{"formula": "the reaction Rh(acac)3(g) + 9 HCHO(g) → Rh(s) + 9/2 C2H4(g) + 15 CO(g) + 21/2 H2(g)", "case": "acac: acetylacetonate", "xc": "ωB97M-V with measured sublimation enthalpies", "remark": "this method missed its lab check", "change in enthalpy on reaction, ΔH, at 298 K [eV]": 7.06}
{"formula": "beta-silicon nitride", "case": "Au(i), net magnetization 1 μB (q = -2), 0 μB (q = -3)", "xc": "DFT (r2SCAN)", "remark": "one charge is never the lowest (negative U); such values missed their lab check", "full width at half maximum of the emission band at 0 K for hole capture at charge -3 [eV]": 0.63}
{"formula": "SiMe2(NMe2)2 adsorbed on hydroxylated hexagonal La2O3(0001), with 10.0 OH per nm²", "case": "adsorbed as the whole molecule, 0.83 per square nanometre", "xc": "r²SCAN+rVV10", "remark": "not checked against measurements; one of several forms of this termination; the surface is metastable, as it has a lower form", "electronic adsorption energy ΔE_ads, exothermic negative [eV]": -0.98}
{"formula": "N_O in amorphous In-Zn oxide (In:Zn = 1:3)", "case": "O site originally coordinated by four Zn atoms at 1.96, 1.96, 2.00 and 2.05 Å", "xc": "HSE06 (relaxed in HSE06)", "remark": "a learned potential made the glass; not checked against measurements, and a related check on crystals missed; one site in one model", "effective correlation energy U [eV]": 0.32}
{"formula": "gaseous NiI⁻", "case": "anion of: nickel monoiodide", "xc": "ωB97M-V//ωB97X-D3(BJ)", "remark": "a ground state's spin is unsure", "multiplicity of the electronic ground state": 3}
{"formula": "amorphous fluorinated silicon oxide (SiOF) with 7 at.% fluorine (simulation cell Si36F8O68)", "case": "reaction Si-O + HF → Si-F + H-O of one molecule with one Si-O bond, a single typical 1.62 Å bond between the attacked Si (bound to 4 O) and the leaving O (bound to 2 Si, bond angle 150°)", "xc": "PBE0-D3(BJ) on r²SCAN+rVV10 geometries", "remark": "the glass is a bond-switching model", "calculated Eg (Γ point, unreacted cell without the molecule) [eV]": 8.47, "calculated HOMO–LUMO gap of the reactant-complex cell at Γ [eV]": 8.48, "calculated transition-state band gap at Γ [eV]": 8.30, "calculated product-state energy gap of the cell at the Gamma point [eV]": 8.36}
{"formula": "Cl on the Sc site at the Σ11 (113)[1-10] symmetric tilt grain boundary in L1_2 Al3Sc", "case": "A = 1.11 nm² per solute", "xc": "RPBE", "remark": "not checked against measurements", "solute binding energy at the most stable site relative to a substitutional site in bulk Al3Sc, negative if bound [eV]": -1.42}
{"formula": "dissociation of adsorbed SiCl2 into adsorbed SiCl and Cl on Ni(111)", "xc": "RPBE//rev-vdW-DF2", "Ea from the adsorbed reactant [eV]": 0.22, "transition-state energy referenced to the vapour-phase reactant [eV]": -1.78}
{"formula": "a-InGaZnO (In:Ga:Zn = 2:1:1)", "case": "Zn atom (bonded to 5 O; to 4 O without the defect; 3.00 Å from the defect) at an O vacancy holding one H (charge -1; as H on metal; the missing O was bonded to 3 In and 1 Zn; nearest metals Ga at 1.6 Å, In at 1.7 Å, In at 2.4 Å, Zn at 3.0 Å and In at 3.6 Å)", "xc": "HSE06 on r²SCAN geometries", "remark": "such values missed their lab check; a learned potential made the glass; metals trap two of the electrons, and in HSE06 such forms are almost never as stable as charge +1", "zinc-67 quadrupolar coupling C_Q [MHz]": -10.2}
{"formula": "a-InGaZnO (In:Ga:Zn = 1:4:1)", "case": "In atom (bonded to 6 O at 2.01 to 2.39 Å), quenched sample no. 1, free of defects", "xc": "HSE06 on r²SCAN geometries", "remark": "such values missed their lab check, which had only other elements; a learned potential made the glass", "¹¹⁵In NMR quadrupolar coupling parameter C_Q [MHz]": -343}
{"formula": "hydroxylated (0001) surface of α-quartz SiO2, initially with 9.7 geminal silanol groups nm⁻², after adsorbing 1.4 HCl nm⁻²", "case": "surface area of 1.44 nm² per cell", "xc": "r²SCAN+rVV10", "mean Bader charge of added H bonded to 1 Cl [e]": 0.42, "average H-Cl distance for added H with 1 bonded Cl neighbors [Å]": 1.333}
{"formula": "gaseous SbBr3", "case": "name: antimony tribromide", "xc": "binary-encounter-Bethe (BEB) theory on Hartree-Fock orbitals with an ωB97M-V threshold", "remark": "not checked against measurements", "total cross section for ionization by electron impact at 70 eV [Å²]": 15.6, "total cross section for ionization by electron impact at 100 eV [Å²]": 14.5, "total cross section for ionization by electron impact at 200 eV [Å²]": 10.7, "total cross section for ionization by electron impact at 500 eV [Å²]": 5.94, "total cross section for ionization by electron impact at 1000 eV [Å²]": 3.51}
{"formula": "the gas-phase dissociative electron attachment e⁻ + LaCl2(NMe2) → LaCl2⁻ + NMe2", "xc": "ωB97M-V//ωB97X-D3(BJ)", "remark": "not checked against measurements", "thermochemical threshold Eth(0 K) [eV]": 2.50}
{"formula": "zirconium disilicide (ZrSi2)", "sg": "Cmcm", "case": "off-center F on the Si site, Si 4c site with nearest-neighbor Si at 2.39 Å", "xc": "DFT-PBEsol", "remark": "not checked against measurements", "formation energy relative to the most stable F site in the extreme Zr-rich limit, where a native defect has zero formation energy [eV]": 0.00, "formation energy relative to the most stable F site in the extreme Si-rich limit, where a native defect has zero formation energy [eV]": 1.34, "defect formation energy relative to the lowest-energy F site, with chemical potentials halfway between their extremes [eV]": 0.00}
{"formula": "(0001) surface of wurtzite CoO bearing 5.7 bridging OH groups per square nanometre, representing cobalt native oxide", "case": "reaction OH* + BuSH → SBu* + H2O (BuSH = butanethiol), A = 1.40 nm², P = 10 Pa", "xc": "transition-state theory on r²SCAN+rVV10", "remark": "not checked against measurements", "Ea for desorption of the gaseous product (Arrhenius, 250 °C) [eV]": 0.73, "log10 of the pre-exponential factor for product desorption in s⁻¹ at 250 °C": 16.1, "log10 of the rate coefficient for desorption of the gaseous product in s⁻¹ at 250 °C": 9.0}
{"formula": "transition state (TS) of MoOF4(g) + HOSiH2OSiH2OH(g) → MoO(OSiH2OSiH2OH)F3(g) + HF(g)", "case": "singlet path; second reactant: a molecular model of a pair of neighbouring silanols; surface modeled: silica", "xc": "ωB97X-D3(BJ)", "breaking Mo–F bond length [Å]": 2.20, "order of the breaking molybdenum-fluorine bond from Mayer analysis": 0.41, "breaking H–O bond length [Å]": 1.17, "order of the breaking hydrogen-oxygen bond from Mayer analysis": 0.48, "forming Mo–O bond length [Å]": 2.03, "BO_Mayer(Mo–O) of the forming bond": 0.65}
{"formula": "a-InGaZnO (In:Ga:Zn = 4:2:3)", "case": "O atom (bonded to 1 In, 1 Ga and 1 Zn; 2.80 Å from the defect) at an O vacancy holding one H (charge +1; as H on metal; the missing O was bonded to 2 In and 2 Ga; nearest metals Ga at 1.8 Å, Ga at 2.1 Å, In at 2.5 Å, In at 2.5 Å and Zn at 3.2 Å)", "xc": "LAK on r²SCAN geometries", "remark": "such values missed their lab check; a learned potential made the glass", "¹⁷O C_Q [MHz]": 4.76}
{"formula": "bare W(110)", "case": "reaction [C4H4S]* + Mo(CO)6 → [C4H4S]Mo(CO)5* + CO at a full inhibitor layer of thiophene (bound by thiophene → C4H4S*; 2.7 per nm²), 1.48 nm² cell, gas at 10 Pa", "xc": "transition-state theory on optB88-vdW//r²SCAN+rVV10", "remark": "not checked against measurements; other bonds change too; with estimated vibrations", "Ea for desorption of the gaseous product (Arrhenius, 250 °C) [eV]": 2.55, "log10 of the rate coefficient for desorption of the gaseous product in s⁻¹ at 250 °C": -6.6}
{"formula": "In- and Nb-codoped o-HfO2 (Pca2₁), In at 3.12% and Nb at 3.12% of the cation sublattice", "case": "zero stress, single Hf30InNbO64 SQS, single domain, axis 1 ∥ long axis, axis 3 ∥ P (fluorite reference)", "xc": "DFT-PBEsol", "remark": "not checked against measurements", "elastic tensor component C11 [GPa]": 379, "elastic tensor component C22 [GPa]": 393, "elastic tensor component C33 [GPa]": 384, "elastic tensor component C23 [GPa]": 130, "elastic tensor component C13 [GPa]": 115, "elastic tensor component C12 [GPa]": 149}
{"formula": "gaseous dichlorodioxotungsten (WO2Cl2)", "case": "W atom (bonded to 2 O and 2 Cl), isolated molecular species", "xc": "PBEsol ΔSCF on r²SCAN+rVV10 geometries", "remark": "its lab check passed, but lacked some of these elements; its calibration, in a metal, may not carry over; less sure for a transition metal in a compound", "vacuum-referenced W 4f7/2 core-level binding energy calibrated against one experimental peak [eV]": 41.93}
{"formula": "Al-doped anatase TiO2 with 4 Al substituting for Ti and 2 oxygen vacancies per 12 formula units", "case": "single SQS, relaxed to zero stress", "xc": "DFT (LDA)", "remark": "the same calculation in r2SCAN+rVV10 missed its lab check; these methods wrongly put other TiO2 phases below rutile", "E_rel (rutile reference) [meV per formula unit]": -83.5}
{"formula": "gas-phase dissociative ionization e⁻ + 1-C6H12 → nPr⁺ (rearranged) + allyl + 2 e⁻", "case": "parent molecule: 1-hexene, allyl: allyl radical", "xc": "ωB97M-V//ωB97X-D3(BJ)", "thermochemical threshold Eth(0 K) [eV]": 10.21}
{"formula": "titanium-doped Hf0.5Zr0.5O2, monoclinic P21/c polymorph, 25% cation-site doping", "case": "fully relaxed, single Hf12Zr12Ti8O64 SQS", "xc": "DFT-PBEsol", "remark": "not checked against measurements", "E − E_Pca2_1 [meV per formula unit]": -75.9}
{"formula": "amorphous Al2O3 surface bearing 7.2 OH groups per nm²", "case": "reaction O-H* + MoO2Br2 → O-MoO2Br* + HBr at a full inhibitor layer of acetic acid (bound by AcOH + OH* → C2H3O2* + H2O; 5.4 per nm²), A = 1.11 nm² per cell", "xc": "r²SCAN+rVV10", "remark": "not checked against measurements; one patch of a glass that a learned potential made; the reference layer relaxed to a lower form; the slab has a lower form", "transition-state energy relative to the separated reactants [eV]": 0.83, "Ea from the adsorbed state [eV]": 1.77, "increase in TS energy caused by the inhibitor, relative to the uninhibited surface, each at its best site [eV]": 1.86, "energy of the separated products relative to the separated reactants [eV]": 0.98}